Simulation summary

We ran GGA-PBEsol on HfZrSbAs [P-3m1] and found that its lowest zone-center optical phonon frequency (negative if imaginary) is 84.70 cm⁻¹.
When MgPb3S4 [R-3m] is calculated with LDA (remark: doubtful: the gap is so narrow that the bands may be inverted), the m_e* is 0.25 m_0.